Calculated properties

According to WC, Sc4CoCu3 (P4/mmm, #123) ((001) in-plane biaxial strain of -3.6%) has a density of states within about 0.2 eV of the Fermi level of 0.725 states/eV per atom and a spin polarisation near the Fermi level of 1.36 %.

At the DFT (r2SCAN) level, Mo6NiGa (Pm-3) shows a lattice constant a of 4.907 Å, a density of 9.893 g/cm³ and a mean distance to the nearest neighbour of 2.526 Å.

At the DFT (LDA) level, C23H12F3NO6Te4 (P-1, #2) (remark: doubtful) shows an electron effective mass of 4.95 electron masses.

At the DFT (r2SCAN) level, LaTaO4 (Pbca) (+1.2% biaxial strain in the (001) plane) shows a hole mass (harmonic mean over directions) of 0.919 m_e, an energy relative to the unstrained cell of 3.757 meV/atom and a mean in-plane stress, positive in tension of 3.483 GPa.